Task: estimate the SevenNet-0 (machine-learned potential) result for the (100) surface of NaBiSSe [Pmn21] (6.3 Å film).
Answer: surface formation energy 0.18 J/m²

Task: estimate the DFT (PBEsol) result for the (100) FeB-type HfSi surface [Pnma, no. 62] (13.6 Å slab).
Answer: surface formation energy 2.72 J/m²

Task: estimate the vdW-DF-cx result for the (11-20) Al4 As2 P1 Sb1 surface [P3m1, no. 156] (10.2 Å slab) (remark: doubtful: it includes the strain energy of another functional's geometry).
Answer: surface formation energy 0.76 J/m²

Q: What does DFT (PBEsol) give for the (100) intermetallic MgIn3 surface [I4/mmm, no. 139] (11.5 Å slab) (remark: doubtful: it includes the strain energy of another functional's geometry)?
A: The surface formation energy is 0.59 J/m².

Task: estimate the PET-OMat-S (machine-learned potential) result for the (100) surface plane of Pt2Si (platinum silicide) [I4/mmm, no. 139] (6.0 Å slab).
Answer: surface formation energy 1.45 J/m²

Task: estimate the DFT (PBEsol) result for the (010) surface of Ge2BiSbTe5 [Cm] (12.1 Å film).
Answer: surface formation energy 0.22 J/m²

Task: estimate the PET-OMat-S (machine-learned potential) result for the (11-20) S1 Se1 Zn2 surface [P3m1, no. 156] (7.8 Å slab).
Answer: surface formation energy 0.28 J/m²

Q: What does SevenNet-0 (machine-learned potential) give for the (010) surface of GaTaO4 [Pmc21] (5.0 Å film)?
A: The surface formation energy is 0.26 J/m².

Q: What does r²SCAN+rVV10 give for the (100) Ge2 Nb1 Si2 W1 surface [C2/m, no. 12] (16.3 Å slab) (remark: doubtful: it includes the strain energy of another functional's geometry)?
A: The surface formation energy is 1.99 J/m².

Q: What does DFT (PBE) give for the (010) surface of Ge2N2O [Cmc21] (11.6 Å film) (remark: doubtful: it includes the strain energy of another functional's geometry)?
A: The surface formation energy is 1.43 J/m².

Task: estimate the SevenNet-0 (machine-learned potential) result for the (100) surface of KHg2 [Imma] (5.1 Å film).
Answer: surface formation energy 0.14 J/m²

Task: estimate the CHGNet 0.3.0 (machine-learned potential) result for the (10-10) hexagonal FeTe surface (10.7 Å slab).
Answer: surface formation energy 0.34 J/m²

Task: estimate the DFT (PBEsol) result for the (010) intermetallic Pt3Au2Ag surface [Amm2, no. 38] (5.5 Å slab).
Answer: surface formation energy 1.57 J/m²

Task: estimate the MACE-MPA-0 (machine-learned potential) result for the (100) Ge1 Si1 Ti2 surface [Pmn2_1, no. 31] (5.5 Å slab).
Answer: surface formation energy 1.71 J/m²

Q: What does DFT (PBEsol) give for the (100) surface plane of MnP (manganese phosphide) [Pnma, no. 62] (10.3 Å slab)?
A: The surface formation energy is 2.90 J/m².

Task: estimate the PBE+D3(BJ) result for the (11-20) surface plane of GaAlSb2 (gallium aluminum antimonide) [R3m, no. 160] (6.6 Å slab).
Answer: surface formation energy 0.73 J/m²